First-principles data

[rev-vdW-DF2] cyclo[C(CH3)N(CH3)SiHN(CH3)]* on Co(0001): closest C(ads)–Co(surf) contact = 2.04 Å, closest N(ads)–Co(surf) contact = 2.00 Å, closest Si(ads)–Co(surf) contact = 2.19 Å, C-C bond length of the adsorbed species = 1.51 Å, maximum C-N bond length within the adsorbate = 1.48 Å, length of the N–Si bond in the adsorbed state = 1.85 Å